orthorhombic ordered Cs0.5Rb0.5K0.25Na0.75S (Fmm2, orthorhombic) | r2SCAN | mean bond length at the K site for 4-fold coordination 3.018 Å